ordered In₀.₅Ga₀.₅S (space group R3m, No. 160), substitutional Cd on the Ga site, 1/7 substitution by PBE+D3 (remark: doubtful: it includes the strain energy of another functional's geometry) → substitution energy 0.7 eV
beta-NaFeO2-type MgSiN₂, substitutional C on the N site (site 1 of 2), 1/16 substitution by DFT (PBEsol) → substitution energy 4.4 eV
SnHfO₄ (space group Cmmm, No. 65), substitutional Al on the Sn site, +1.6% (100) epitaxial strain ({110} in tetragonal indexing), dopant fraction 1/4 by revPBE (remark: doubtful: it includes the strain energy of another functional's geometry) → substitution energy -0.9 eV
Ta3NbC4 (space group Cmmm), P substituting for C (next to 1 Nb and 5 Ta), 1 in 16 by rSCAN (remark: doubtful: it includes the strain energy of another functional's geometry) → substitution energy 1.9 eV
VZr₃C₄ (space group Pm3̄m, No. 221), substitutional Mo on the vanadium site, 1/4 substitution by optB88-vdW (remark: doubtful: it includes the strain energy of another functional's geometry) → substitution energy 0.2 eV
L12-ordered Au₃Ag, substitutional Cu on the Ag site, 1/8 substitution by PET-OMat-S (machine-learned potential) → substitution energy 0.2 eV
ordered In₀.₈Ga₀.₂As (space group Cm, No. 8), substitutional N on the As site (site 1 of 5), 1/15 substitution by DFT (PBEsol) → substitution energy 1.0 eV
MoWSe₂Te₂ (space group P6̄m2, No. 187), substitutional Bi on the Te site, 1/8 substitution by rev-vdW-DF2 → substitution energy 1.2 eV